{"formula": "Ge6SiO8", "sg": "F-43m, #216", "xc": "DFT (PBEsol)", "energy of formation [eV per atom]": -1.5}
{"formula": "IrSn", "sg": "R-3m, #166", "xc": "DFT (r2SCAN)", "longitudinal speed of sound in a polycrystal [km/s]": 4.002, "transverse speed of sound in a polycrystal [km/s]": 1.737, "elastic Debye temperature [K]": 223.2}
{"formula": "Hf3Nb4N7", "sg": "C2/m, #12", "xc": "r2SCAN+SOC", "energy of formation [eV per atom]": -1.5}
{"formula": "PdAuP2", "sg": "P-3m1, #164", "case": "2 GPa", "xc": "r2SCAN+rVV10", "volume [Å³ per atom]": 17}
{"formula": "IrPb", "sg": "Cmcm, #63", "xc": "PET-OMAD-S (machine-learned potential)", "shear modulus (Hill average) [GPa]": 40.15, "Young's modulus (Hill average) [GPa]": 109.8, "Poisson's ratio (Hill average)": 0.367, "longitudinal speed of sound in a polycrystal [km/s]": 3.458, "transverse speed of sound in a polycrystal [km/s]": 1.586, "elastic Debye temperature [K]": 193.5}
{"formula": "Ti3ZrO8", "sg": "P-42m", "xc": "SevenNet-0 (machine-learned potential)", "energy of formation [eV per atom]": -3.1}
{"formula": "Ag2TiN2", "sg": "P-3m1", "xc": "HISS", "calculated band gap [eV]": 0.0}
{"formula": "Cu3Au-type PdCu3", "case": "-3% strain along [111], no Poisson relaxation", "xc": "DFT (r2SCAN)", "mean distance to the nearest neighbour [Å]": 2.548, "shortest distance from Pd to its first shell of neighbours [Å]": 2.548, "longest distance from Pd to its first shell of neighbours [Å]": 2.600}
{"formula": "CaGaAsO", "sg": "P63mc", "xc": "DFT (PBEsol)", "energy of formation [eV per atom]": -1.6}
{"formula": "Nb2Co2GaP", "sg": "I-42d, #122", "xc": "hybrid DFT (HSE06)", "volume [Å³ per atom]": 14}
{"formula": "ZrMoWN3", "sg": "Imm2", "xc": "PET-OMat-S (machine-learned potential)", "remark": "without LO-TO splitting", "top optical phonon [cm⁻¹]": 810}
{"formula": "TiCoCuZn", "sg": "F-43m, #216", "xc": "DFT (LDA)", "volume [Å³ per atom]": 12}
{"formula": "Fe10AlGa5", "sg": "Immm, #71", "xc": "PET-OMat-S (machine-learned potential)", "energy of formation [eV per atom]": -0.1}
{"formula": "SO2Cl2", "sg": "Fdd2, #43", "xc": "r2SCAN+D3(BJ)", "volume [Å³ per atom]": 21}
{"formula": "Hg3Be2S5", "sg": "R3m, #160", "case": "-3% strain along [0001], no Poisson relaxation", "xc": "hybrid DFT (HSE06)", "calculated smallest direct gap [eV]": 1.254}
{"formula": "Ca8InN4", "sg": "R-3m, #166", "xc": "DFT (r2SCAN)", "energy of formation [eV per atom]": -0.8}
{"formula": "BaGeAs2O8", "sg": "C2/m, #12", "xc": "DFT (r2SCAN)", "median energy of the optical transitions [eV]": 10.79}
{"formula": "MnC2N2S2", "sg": "C2/m, #12", "case": "FM configuration", "xc": "rev-vdW-DF2", "net moment [μB per atom]": 0.7}
{"formula": "Nb15Sn", "sg": "Pm-3m, #221", "xc": "DFT (r2SCAN)", "density of states within about 0.4 eV of the Fermi level [states/eV per atom]": 1.101}
{"formula": "WPt6Zn", "sg": "P4/mmm", "xc": "DFT (r2SCAN)", "lattice constant a [Å]": 3.932, "lattice constant c [Å]": 7.810, "density [g/cm³]": 19.52, "mean distance to the nearest neighbour [Å]": 2.751}
{"formula": "Pd2CrTe4", "sg": "C2/m", "case": "spins 90° spiral", "xc": "DFT (LDA)", "largest spin moment on one atom [μB]": 2.201, "energy relative to the parallel start [meV per Cr atom]": 17.01}
{"formula": "Ba2BiTaO6", "sg": "Amm2, #38", "xc": "MACE-MPA-0+D3(BJ) (machine-learned potential)", "remark": "without LO-TO splitting", "top optical phonon [cm⁻¹]": 753}
{"formula": "WRh7", "sg": "Fm-3m, #225", "xc": "GFN1-xTB (tight binding)", "shear modulus (Hill average) [GPa]": 102.2, "Young's modulus (Hill average) [GPa]": 264.3, "elastic constant C11 [GPa]": 328.1, "elastic constant C12 [GPa]": 156.1, "elastic constant C44 [GPa]": 114.6, "Poisson's ratio (Hill average)": 0.294}
{"formula": "CsNaZn2P2", "sg": "P4mm", "xc": "MACE-MPA-0 (machine-learned potential)", "lowest optical phonon at the zone centre (negative if imaginary) [cm⁻¹]": 60.52}
{"formula": "Mo4Ir3Ni3", "sg": "P3m1, #156", "xc": "DFT (r2SCAN)", "net moment [μB per atom]": 0.2}
{"formula": "HfGeSi2O8", "sg": "Pm, #6", "xc": "MACE-MPA-0 (machine-learned potential)", "energy of formation [eV per atom]": -2.7}
{"formula": "CBr3F", "sg": "Pnma, #62", "case": "6 GPa", "xc": "r2SCAN+D3(BJ)", "volume [Å³ per atom]": 20}
{"formula": "In3GaTe4", "sg": "Pmmm, #47", "case": "-2.4% strain along [010], no Poisson relaxation", "xc": "PET-OMAD-S (machine-learned potential)", "energy relative to the unstrained cell [meV/atom]": 4.363, "uniaxial stress, positive in tension [GPa]": -2.222}
{"formula": "MnFeCo2Ni", "sg": "Fmm2, #42", "case": "biaxially strained by +1.2% in the (001) plane", "xc": "vdW-DF2", "net moment [μB per atom]": 1.4}
{"formula": "Nb3VSe10", "sg": "Pm, #6", "case": "biaxially strained by +2% in the (001) plane", "xc": "DFT (LDA)", "density of states within about 0.4 eV of the Fermi level [states/eV per atom]": 0.296}
{"formula": "CrMnAs2", "sg": "Pmn21", "case": "+0.5% biaxial strain in the (100) plane", "xc": "DFT (r2SCAN)", "density of states within about 0.2 eV of the Fermi level [states/eV per atom]": 0.583, "spin polarisation near the Fermi level [%]": -23.57, "largest spin moment on one atom [μB]": 2.583}
{"formula": "Y6FeBi2", "sg": "P-62m, #189", "xc": "DFT (PBEsol)", "density [g/cm³]": 6.929, "mean distance to the nearest neighbour [Å]": 3.052, "lattice constant a [Å]": 8.235, "lattice constant c [Å]": 4.111, "mean distance from the Bi site to its 9 nearest neighbours [Å]": 3.254}